Simulation summary

amorphous InGaZnO4 of low density (5.24 g/cm³), Ga atom (bonded to 4 O; 3.79 Å from the defect) at an O vacancy (charge +2; the missing O was bonded to 1 In and 2 Zn; nearest metals Zn at 2.2 Å, In at 2.4 Å, Zn at 3.0 Å, Ga at 3.1 Å and Ga at 3.2 Å) | r2SCAN (remark: not checked against measurements; a learned potential made the glass; without the cell's charged background, about 0.2 eV higher per unit of positive charge; with the core hole its sign may differ) | initial-state Ga 1s binding-energy shift (relative to its element's mean in the defect-free film): 0.59 eV | initial-state Ga 1s binding-energy shift (relative to the same atom without the defect): 0.17 eV